{"formula": "cubic gold dialuminide", "sg": "Fm-3m, #225", "case": "sodium substituting for gold", "xc": "PBEsol on r2SCAN geometries", "remark": "not checked against measurements", "heat of solution of sodium (references: bulk Na and bulk Au) [eV]": 4.37}
{"formula": "vitreous ZnSnO3", "case": "one Ne atom, most favorable site in one cell, center to nearest glass atom 2.23 Å before insertion, shortest contact after insertion 2.47 Å for Ne–O", "xc": "PBE0-D3(BJ) on r2SCAN+rVV10 geometries", "remark": "not checked against measurements; a learned potential made the glass; a lower site may be missing", "binding energy of the dissolved species in the host (free gas as zero, negative if bound) [eV]": 0.72}